Computed values

Calculations on rhombohedral Co4GeSi3 [R3] (at 8 GPa) with GFN1-xTB (tight binding) yield a lowest q = 0 optical phonon frequency ν_opt (minus sign if imaginary) of 154.1 cm^-1.
Calculations on cubic intermetallic Ta3Li [Pm-3n] with PBEsol yield an average DOS within approximately ±0.2 eV of the Fermi level of 1.202 states/eV per atom.
Calculations on tetragonal cadmium tin telluride (CdSnTe2) [P4mm] with r2SCAN+rVV10 yield a formation energy from the elements of -0.07 eV/atom.
With PBE, we obtain for trigonal tantalum niobium vanadium nitride (Ta3Nb2VN6) [P3] (+1.2% biaxial strain in the (0001) plane) an average DOS within approximately ±0.4 eV of the Fermi level of 0.162 states/eV per atom, a strain energy per atom of 6.300 meV per atom and a mean biaxial stress (tension positive) of 7.407 GPa.
With PBE+D3(BJ), we obtain for 1T-HfS2 [P-3m1] a mean atomic volume of 21.7 Å³ per atom.
With rev-vdW-DF2, we obtain for hexagonal AsB3N2 [P-6m2] an average DOS within approximately ±0.4 eV of the Fermi level of 0.135 states/eV per atom.
With r2SCAN, we obtain for cubic intermetallic TaCo2 [Fd-3m] (+1% biaxial strain in the (111) plane) a magnetization M of 1.01 μB per atom.
With PBEsol, we obtain for monoclinic tantalum niobium oxide (TaNbO5) [Pm] (+1% uniaxial strain along [100]) a mean atomic volume of 13.8 Å³ per atom.
Calculations on cubic GeSi7 [P-43m] with PET-MAD-S 1.6 (machine-learned potential) yield a Vickers hardness H_V from an empirical formula of 8.173 GPa, a polycrystalline longitudinal elastic wave velocity v_l of 7.581 km s⁻¹, a polycrystalline transverse sound velocity of 4.452 km s⁻¹ and a Θ_D (elastic) of 537.1 K.
Calculations on cubic B3N4Sc [P-43m] with PBEsol yield a formation energy from the elements of -0.80 eV/atom.
Calculations on hexagonal zirconium chloride (ZrCl3) [P63/mcm] (+1.6% biaxial strain in the (0001) plane, other dimensions held) with rev-vdW-DF2 yield a calculated VBM–CBM gap of 0.00 eV.
With CHGNet 0.3.0 (machine-learned potential), we obtain for a 2D form of tantalum tungsten sulfide (TaWS4) (+1.5% uniaxial strain along a shortest lattice vector) a strain energy per atom of 1.409 meV per atom and a σ_2D (uniaxial, tensile positive) of 0.928 N/m.